Calculated properties

formula & symmetry & system & functional & result & measured \\
\hline
1T-ZrSe2 & P-3m1 & - & rev-vdW-DF2 & shear modulus (VRH average) 24.18 GPa; aggregate Young's modulus Y (VRH) 58.45 GPa; c11 109.2 GPa; c12 22.30 GPa; c13 8.67 GPa & - \\
ordered In₀.₅Al₀.₅Te & No. 8 & - & MACE-MPA-0 (machine-learned potential) & shear modulus (VRH average) 10.37 GPa; aggregate Young's modulus Y (VRH) 25.59 GPa; Poisson's ratio (Voigt–Reuss–Hill average) 0.233; polycrystalline longitudinal sound velocity 2.468 km/s; shear sound speed (polycrystalline) 1.455 km/s; θD^el 148.7 K & - \\
Zn8SeTe7 & Pmm2 & - & Stillinger-Weber (force field) & shear modulus (VRH average) 22.65 GPa; aggregate Young's modulus Y (VRH) 60.05 GPa; Poisson's ratio (Voigt–Reuss–Hill average) 0.326; polycrystalline longitudinal sound velocity 3.950 km/s; shear sound speed (polycrystalline) 2.008 km/s; θD^el 221.6 K & - \\
ScIn₂Te₄ & No. 74 & - & SevenNet-l3i5 (machine-learned potential) & shear modulus (VRH average) 8.90 GPa; aggregate Young's modulus Y (VRH) 24.24 GPa; Poisson's ratio (Voigt–Reuss–Hill average) 0.362; polycrystalline longitudinal sound velocity 2.769 km/s; shear sound speed (polycrystalline) 1.288 km/s; θD^el 132.4 K & - \\
In₆As₅Sb & No. 156 & - & DFT (PBEsol) & shear modulus (VRH average) 24.35 GPa; aggregate Young's modulus Y (VRH) 63.33 GPa; c11 89.57 GPa; c12 37.59 GPa; c13 30.70 GPa; c33 98.18 GPa & - \\
chalcopyrite MgGeAs₂ & - & at 0.5 GPa & DFT (LDA) & shear modulus (VRH average) 25.30 GPa; aggregate Young's modulus Y (VRH) 66.76 GPa; c11 91.18 GPa; c12 47.61 GPa; c13 51.89 GPa & - \\
Pd7Pb & Fm-3m & - & EAM (force field) & shear modulus (VRH average) 22.02 GPa; aggregate Young's modulus Y (VRH) 62.78 GPa; c11 152.7 GPa; c12 134.1 GPa; c44 38.70 GPa; Poisson's ratio (Voigt–Reuss–Hill average) 0.425 & - \\
Hf₂Cu₂GaSiAs₂ & No. 115 & - & PET-OMat-S (machine-learned potential) & shear modulus (VRH average) 59.63 GPa; aggregate Young's modulus Y (VRH) 153.3 GPa; c11 199.0 GPa; c12 98.03 GPa; c13 83.00 GPa; c33 158.4 GPa & - \\
ordered Zn₀.₇₅Hg₀.₂₅Se & No. 25 & - & DFT (PBEsol) & shear modulus (VRH average) 24.09 GPa; aggregate Young's modulus Y (VRH) 63.91 GPa; Poisson's ratio (Voigt–Reuss–Hill average) 0.327; polycrystalline longitudinal sound velocity 3.885 km/s; shear sound speed (polycrystalline) 1.972 km/s & - \\
Al & Fm-3m & - & PET-OMat-S (machine-learned potential) & shear modulus (VRH average) 26.71 GPa; aggregate Young's modulus Y (VRH) 71.72 GPa; Poisson's ratio (Voigt–Reuss–Hill average) 0.343; polycrystalline longitudinal sound velocity 6.397 km/s; shear sound speed (polycrystalline) 3.129 km/s; θD^el 411.6 K & shear modulus 26.2 GPa (high purity, annealed), Young's modulus 70 GPa (thin rod), Poisson's ratio 0.34 (bulk), longitudinal speed of sound 6.4 km/s (isotropic material), transverse speed of sound 3040 m/s (298 K, rolled), Debye temperature 428 K (low-temperature value) \\
CuIn₂SbSe₂ & No. 119 & - & DFT (PBEsol) & shear modulus (VRH average) 19.69 GPa; aggregate Young's modulus Y (VRH) 52.64 GPa; c11 89.16 GPa; c12 30.63 GPa; c13 45.34 GPa; c33 64.74 GPa & - \\
Ba₃SrTi₄O₁₀ & No. 139 & - & MACE-MPA-0 (machine-learned potential) & shear modulus (VRH average) 60.23 GPa; aggregate Young's modulus Y (VRH) 153.7 GPa; c11 258.7 GPa; c12 74.56 GPa; c13 69.41 GPa; c33 135.6 GPa & - \\